Computed values

HSE06 predicts that the H$_\text{i}$–La$_\text{Hf}$ pair in HZO [Pc] (polar orthorhombic phase, Hf and Zr in alternate (001) planes, charge +1, spin 1/2, about C1 symmetry, nucleus: Zr with 7 O at 2.01 to 2.35 Å, 2.11 Å from the atom with the most spin) (remark: a lower, rearranged state exists) has a ⁹¹Zr quadrupole coupling constant C$_Q$ of -16.3 MHz, an EFG asymmetry parameter η of 0.76, a Voronoi atomic spin population ρ of -0.012 electrons, a local s-channel spin population (PAW-sphere projection) of -0.003 electrons and a d-orbital spin population in the atom's PAW sphere of -0.009 electrons.
r2SCAN on HSE06 geometries gives the O$_\text{i}$–Hf$_\text{Zr}$ pair in monoclinic zirconia [P2$_1$/c] (charge +1, spin 1/2, about C1 symmetry, nucleus: Zr with 8 O at 2.10 to 2.30 Å, 2.19 Å from the atom with the most spin) (remark: this charge is never the stable one; the sign means little, as η is near 1) a ⁹¹Zr quadrupole coupling constant C$_Q$ of 32.9 MHz.